Simulation summary

## Zn5Al4 in I4/mmm
r2SCAN results
reflectance at 450 nm: 85 %
reflectance at 550 nm: 75 %
reflectance at 633 nm: 73 %
reflectance at 650 nm: 74 %

## Zr5O2N5 in C2/m
r2SCAN results
reflectance at 450 nm: 27 %
reflectance at 550 nm: 23 %
reflectance at 633 nm: 23 %
reflectance at 650 nm: 23 %

## Hf4MnIr2 in R-3m
r2SCAN results
reflectance at 450 nm: 49 %
reflectance at 550 nm: 49 %
reflectance at 633 nm: 45 %
reflectance at 650 nm: 45 %

## Y2RhAuC in No. 123
r2SCAN results
reflectance at 450 nm: 50 %
reflectance at 550 nm: 50 %
reflectance at 633 nm: 45 %
reflectance at 650 nm: 45 %

## Mg5RhIn2 in I4/mmm
r2SCAN results
reflectance at 450 nm: 68 %
reflectance at 550 nm: 69 %
reflectance at 633 nm: 75 %
reflectance at 650 nm: 76 %

## YPdPt4 in No. 187
r2SCAN results
reflectance at 450 nm: 60 %
reflectance at 550 nm: 63 %
reflectance at 633 nm: 64 %
reflectance at 650 nm: 65 %

## Sc4AuGeC2 in No. 187
r2SCAN results
reflectance at 450 nm: 51 %
reflectance at 550 nm: 56 %
reflectance at 633 nm: 53 %
reflectance at 650 nm: 52 %

## Y3Zn4Si4 in No. 71
r2SCAN results
reflectance at 450 nm: 48 %
reflectance at 550 nm: 50 %
reflectance at 633 nm: 53 %
reflectance at 650 nm: 54 %